First-principles data

Q: What does r²SCAN give for TaNiCu (No. 187)?
A: The reflectance (450 nm) is 59 %, the reflectance (550 nm) is 59 %, the reflectance (633 nm) is 56 % and the reflectance (650 nm) is 56 %.

Task: estimate the r²SCAN+rVV10 result for MnTiS4 (No. 10).
Answer: hole mass (at 3° from a) 0.17 m_e, hole mass (along b) 0.31 m_e and hole mass (at 3° from the normal to the ab plane) 5.1 m_e

Q: What does r²SCAN give for Ca4Pd7Au6 (No. 229) (remark: metallic, and in good metals electrons carry most of the heat)?
A: The bulk over shear modulus is 5.61, the longitudinal sound speed is 3.45 km/s, the transverse sound speed is 1.31 km/s, the mean sound speed is 1.49 km/s, the Debye temperature is 166 K and the minimum lattice thermal conductivity is 0.47 W/(m K).

Task: estimate the r²SCAN result for BaBiO3 (No. 221).
Answer: absorption of a small sphere in water (400 to 700 nm) 4.3 μm²/μm³ and absorption of a small sphere in water (700 to 1350 nm) 41 μm²/μm³